Calculated properties

Crystal & Functional & Remark & Interlayer mass-transport rate per path, exchange mechanism, downward, at 25 °C [s⁻¹] & Interlayer mass-transport rate per path, exchange mechanism, downward, at 100 °C [s⁻¹] & Interlayer mass-transport rate per path, exchange mechanism, downward, at 250 °C [s⁻¹] & Interlayer mass-transport rate per path, exchange mechanism, downward, at 400 °C [s⁻¹] \\
\hline
a single Rh adatom at a close-packed step of Ni(100) & transition-state theory on RPBE & the same calculation in r2SCAN+rVV10 missed its lab check on barriers; the prefactor is assumed, and may be tenfold off & 0.49 & 180 & 150000 & 6.4e+06 \\
one Fe adatom at the triangular-microfaceted B step of the Pt(111) surface & transition-state theory on PBEsol & the same calculation in r2SCAN+rVV10 missed its lab check on barriers; the prefactor is assumed, and may be tenfold off & 110000 & 3.5e+06 & 1.8e+08 & 1.6e+09 \\